{"formula": "a-Ga-Zn-O (cation ratio Ga:Zn = 2:1)", "case": "O atom (neighbours Zn at 1.86 Å (which has 3 O), Ga at 1.90 Å (4 O), Ga at 1.90 Å (4 O); 3.92 Å from the defect) at an O vacancy (charge +2; the missing O was bonded to 2 Ga and 1 Zn; nearest metals Ga at 2.0 Å, Ga at 2.3 Å, Zn at 2.5 Å, Ga at 3.1 Å and Ga at 3.4 Å), broadening = 1 eV, energy calibrated to expt. ZnO peak", "xc": "LAK with a full core hole on r²SCAN geometries", "remark": "such values missed their lab check; a learned potential made the glass; includes a lasting rearrangement of the glass", "oxygen K-edge photoabsorption onset (defined by σ reaching 0.25 Mb) [eV]": 532.37, "intensity-weighted mean energy of the O K-edge absorption (528–548 eV) [eV]": 538.44, "position of the only O K-edge absorption peak [eV]": 533.8}
{"formula": "amorphous InGaZnO4 (cooled at 270 K/ps)", "case": "O atom (of a hydroxyl; neighbours Ga at 1.88 Å (which has 4 O), In at 2.24 Å (6 O), Zn at 2.25 Å (5 O); H at 1.001 Å; 1.0 Å from the defect) at interstitial H (charge +1; as a hydroxyl; nearest metals Ga at 2.3 Å, Ga at 2.7 Å, Zn at 2.7 Å, In at 2.8 Å and Zn at 3.0 Å), 1 eV broadening, energy scale calibrated to ZnO's measured peak", "xc": "LAK with a full core hole on r²SCAN geometries", "remark": "such values missed their lab check; a learned potential made the glass", "oxygen K-edge photoabsorption onset (defined by σ reaching 0.25 Mb) [eV]": 533.81, "intensity-weighted mean energy of the O K-edge absorption (528–548 eV) [eV]": 539.58, "O K-edge XAS peak position (1st of 3 peaks) [eV]": 535.9, "hν at the 2nd of 3 O K-edge absorption maxima [eV]": 538.4, "energy of the 3rd of 3 peaks in the O K-edge XAS spectrum [eV]": 541.5}
{"formula": "amorphous Ga-Zn oxide (Ga:Zn = 5:1)", "case": "O atom (of a hydroxyl; neighbours Ga at 1.90 Å (which has 4 O), Zn at 1.97 Å (4 O); H at 1.032 Å; 1.03 Å from the defect) at interstitial H (charge +1; as a hydroxyl; nearest metals Ga at 2.3 Å, Zn at 2.3 Å, Ga at 2.7 Å, Ga at 3.0 Å and Ga at 3.6 Å), 1 eV broadening, energy scale calibrated to ZnO's measured peak", "xc": "r²SCAN with a full core hole", "remark": "such values missed their lab check; a learned potential made the glass", "oxygen K-edge photoabsorption onset (defined by σ reaching 0.25 Mb) [eV]": 533.43, "intensity-weighted mean energy of the O K-edge absorption (528–548 eV) [eV]": 539.72, "O K-edge XAS peak position (1st of 3 peaks) [eV]": 535.3, "hν at the 2nd of 3 O K-edge absorption maxima [eV]": 540.4, "energy of the 3rd of 3 peaks in the O K-edge XAS spectrum [eV]": 546.2}
{"formula": "a-In–Ga–Zn–O with cation ratio In:Ga:Zn = 1:3:6", "case": "O atom (of a hydroxyl; neighbours Ga at 1.86 Å (which has 4 O), Zn at 1.97 Å (4 O); H at 1.018 Å; 1.02 Å from the defect) at interstitial H (charge +1; as a hydroxyl; nearest metals Ga at 2.2 Å, Zn at 2.3 Å, Zn at 2.3 Å, Zn at 2.7 Å and Zn at 2.8 Å), broadening = 1 eV, energy calibrated to expt. ZnO peak", "xc": "r²SCAN with half a core hole", "remark": "such values missed their lab check; a learned potential made the glass; includes a lasting rearrangement of the glass", "oxygen K-edge photoabsorption onset (defined by σ reaching 0.25 Mb) [eV]": 534.02, "intensity-weighted mean energy of the O K-edge absorption (528–548 eV) [eV]": 540.44, "O K-edge XAS peak position (1st of 4 peaks) [eV]": 537.9, "hν at the 2nd of 4 O K-edge absorption maxima [eV]": 540.2, "energy of the 3rd of 4 peaks in the O K-edge XAS spectrum [eV]": 542.6, "energy of the 4th of 4 peaks in the oxygen K-edge X-ray absorption spectrum [eV]": 546.8}
{"formula": "a-In–Ga–Zn–O with cation ratio In:Ga:Zn = 5:1:6", "case": "O atom (neighbours Zn at 1.96 Å (which has 4 O), Zn at 1.98 Å (4 O), Zn at 2.01 Å (5 O), In at 2.13 Å (5 O)), defect-free, melt-quenched sample 6, broadened by 1 eV, energy scale aligned to the experimental peak of ZnO", "xc": "r²SCAN with half a core hole", "remark": "such values missed their lab check; a learned potential made the glass", "oxygen K-edge photoabsorption onset (defined by σ reaching 0.25 Mb) [eV]": 531.97, "intensity-weighted mean energy of the O K-edge absorption (528–548 eV) [eV]": 538.73, "O K-edge XAS peak position (1st of 3 peaks) [eV]": 534.9, "hν at the 2nd of 3 O K-edge absorption maxima [eV]": 537.2, "energy of the 3rd of 3 peaks in the O K-edge XAS spectrum [eV]": 544.2}
{"formula": "a-In-Zn-O (cation ratio In:Zn = 1:3)", "case": "mean spectrum of 8 random O atoms, defect-free, melt-quenched sample 6, broadened by 1 eV, energy scale aligned to the experimental peak of ZnO", "xc": "r²SCAN with half a core hole", "remark": "such values missed their lab check; a learned potential made the glass", "oxygen K-edge photoabsorption onset (defined by σ reaching 0.25 Mb) [eV]": 531.55, "intensity-weighted mean energy of the O K-edge absorption (528–548 eV) [eV]": 538.53, "O K-edge XAS peak position (1st of 2 peaks) [eV]": 534.8, "hν at the 2nd of 2 O K-edge absorption maxima [eV]": 536.9}
{"formula": "amorphous In-Ga oxide (In:Ga = 3:1)", "case": "O atom (neighbours Ga at 1.91 Å (which has 4 O), In at 2.25 Å (5 O), In at 2.26 Å (5 O), In at 2.53 Å (6 O); 3.18 Å from the defect) at an O vacancy (charge +2; the missing O was bonded to 2 In and 2 Ga; nearest metals Ga at 2.3 Å, In at 2.3 Å, Ga at 2.4 Å, In at 2.6 Å and Ga at 3.4 Å), 1 eV broadening, energy scale calibrated to ZnO's measured peak", "xc": "r²SCAN with half a core hole", "remark": "such values missed their lab check; a learned potential made the glass; includes a lasting rearrangement of the glass", "oxygen K-edge photoabsorption onset (defined by σ reaching 0.25 Mb) [eV]": 531.65, "intensity-weighted mean energy of the O K-edge absorption (528–548 eV) [eV]": 537.96, "O K-edge XAS peak position (1st of 2 peaks) [eV]": 533.7, "hν at the 2nd of 2 O K-edge absorption maxima [eV]": 537.9}
{"formula": "amorphous In-Zn oxide (In:Zn = 1:1)", "case": "O atom (neighbours Zn at 1.96 Å (which has 4 O), Zn at 1.98 Å (4 O), In at 2.09 Å (5 O), In at 2.28 Å (6 O)), defect-free, quenched sample 7, 1 eV broadening, energy scale calibrated to ZnO's measured peak", "xc": "LAK with a full core hole on r²SCAN geometries", "remark": "such values missed their lab check; a learned potential made the glass", "oxygen K-edge photoabsorption onset (defined by σ reaching 0.25 Mb) [eV]": 531.87, "intensity-weighted mean energy of the O K-edge absorption (528–548 eV) [eV]": 538.40, "O K-edge XAS peak position (1st of 3 peaks) [eV]": 533.7, "hν at the 2nd of 3 O K-edge absorption maxima [eV]": 537.2, "energy of the 3rd of 3 peaks in the O K-edge XAS spectrum [eV]": 543.3}
{"formula": "a-In–Ga–Zn–O with cation ratio In:Ga:Zn = 2:2:1", "case": "O atom (neighbours Zn at 1.96 Å (which has 4 O), Zn at 1.97 Å (4 O), In at 2.18 Å (6 O), In at 2.23 Å (5 O)), defect-free, melt-quenched sample 5, broadened by 1 eV, energy scale aligned to the experimental peak of ZnO", "xc": "LAK with a full core hole on r²SCAN geometries", "remark": "such values missed their lab check; a learned potential made the glass", "oxygen K-edge photoabsorption onset (defined by σ reaching 0.25 Mb) [eV]": 532.02, "intensity-weighted mean energy of the O K-edge absorption (528–548 eV) [eV]": 538.31, "O K-edge XAS peak position (1st of 2 peaks) [eV]": 533.8, "hν at the 2nd of 2 O K-edge absorption maxima [eV]": 536.1}
{"formula": "amorphous Ga-Zn oxide (Ga:Zn = 1:5)", "case": "O atom (neighbours Ga at 1.83 Å (which has 4 O), Zn at 1.91 Å (4 O), Zn at 1.94 Å (4 O)), defect-free, quenched sample 5, 1 eV broadening, energy scale calibrated to ZnO's measured peak", "xc": "r²SCAN with a full core hole", "remark": "such values missed their lab check; a learned potential made the glass", "oxygen K-edge photoabsorption onset (defined by σ reaching 0.25 Mb) [eV]": 531.96, "intensity-weighted mean energy of the O K-edge absorption (528–548 eV) [eV]": 538.75, "O K-edge XAS peak position (1st of 3 peaks) [eV]": 533.7, "hν at the 2nd of 3 O K-edge absorption maxima [eV]": 537.4, "energy of the 3rd of 3 peaks in the O K-edge XAS spectrum [eV]": 543.0}
{"formula": "a-In–Ga–Zn–O with cation ratio In:Ga:Zn = 1:4:1", "case": "O atom (of a hydroxyl; neighbours Ga at 1.87 Å (which has 4 O), In at 2.25 Å (6 O); H at 0.971 Å; 0.97 Å from the defect) at interstitial H (charge +1; as a hydroxyl; nearest metals Ga at 2.3 Å, In at 2.8 Å, Ga at 3.0 Å, Zn at 3.1 Å and Ga at 3.2 Å), broadening = 1 eV, energy calibrated to expt. ZnO peak", "xc": "r²SCAN with a full core hole", "remark": "such values missed their lab check; a learned potential made the glass; includes a lasting rearrangement of the glass", "oxygen K-edge photoabsorption onset (defined by σ reaching 0.25 Mb) [eV]": 533.98, "intensity-weighted mean energy of the O K-edge absorption (528–548 eV) [eV]": 539.10, "O K-edge XAS peak position (1st of 2 peaks) [eV]": 535.9, "hν at the 2nd of 2 O K-edge absorption maxima [eV]": 539.3}
{"formula": "amorphous Ga-Zn oxide (Ga:Zn = 1:1)", "case": "O atom (neighbours Ga at 1.83 Å (which has 4 O), Ga at 1.90 Å (4 O), Ga at 1.93 Å (5 O)), defect-free, quenched sample 7, 1 eV broadening, energy scale calibrated to ZnO's measured peak", "xc": "r²SCAN with half a core hole", "remark": "such values missed their lab check; a learned potential made the glass", "oxygen K-edge photoabsorption onset (defined by σ reaching 0.25 Mb) [eV]": 533.11, "intensity-weighted mean energy of the O K-edge absorption (528–548 eV) [eV]": 539.19, "O K-edge XAS peak position (1st of 2 peaks) [eV]": 536.5, "hν at the 2nd of 2 O K-edge absorption maxima [eV]": 542.4}